DFT results

t-HfO2:Sm (P42/nmc) with 18.8% Sm on the cation sublattice and 4.69% charge-compensating V_O on the O sublattice, fully relaxed Hf26Sm6O61 supercell, one special quasi-random structure / PBEsol (remark: the same calculation in r2SCAN+rVV10 missed its lab check; the tetragonal cell is distorted, and is tetragonal only on average; the cell is held, and may deform if free; nearer to cubic than to tetragonal) / direction-averaged clamped-strain static permittivity: 32.0 / minimum principal value of the static relative permittivity tensor at fixed strain: 26.4 / intermediate principal component of the static permittivity tensor (clamped): 31.6 / highest principal static relative permittivity at constant strain: 37.9
anatase TiO2 with 1 Hf for Ti in 16 formula units, stress-free, space group P-4m2, the ideal anatase cell's axes a ≤ b, single domain at 0 K and fixed strain / LDA (remark: the same calculation in r2SCAN+rVV10 missed its lab check) / directionally averaged static relative permittivity ε_r: 46.0 / zero-frequency relative permittivity along a: 55.9 / static dielectric constant along b: 55.9 / static dielectric constant along c: 26.1
rutile TiO2 with 1 Ti replaced by Al and 1 by Sb in a supercell of 8 formula units, T = 0 K, single domain, strain fixed at the zero-stress geometry, most favorable configuration found, SG Imm2, ideal rutile cell axes, a ≤ b / r2SCAN+rVV10 with PBEsol's Born charges and ε∞ (remark: this method missed its lab check; functionals disagree on whether it's polar; undoped rutile TiO2 comes out much too soft) / directionally averaged static relative permittivity ε_r: 204 / zero-frequency relative permittivity along a: 252 / static dielectric constant along b: 252 / static dielectric constant along c: 108
t-Hf0.5Zr0.5O2:Be (P42/nmc) with 9.38% Be on the cation sublattice and 4.69% charge-compensating V_O on the O sublattice, fully relaxed Zr15Hf14Be3O61 supercell, one special quasi-random structure / r²SCAN (remark: the same calculation in r2SCAN+rVV10 missed its lab check; the tetragonal cell is distorted, and is tetragonal only on average) / direction-averaged clamped-strain static permittivity: 32.9 / minimum principal value of the static relative permittivity tensor at fixed strain: 23.7 / intermediate principal component of the static permittivity tensor (clamped): 32.6 / highest principal static relative permittivity at constant strain: 42.3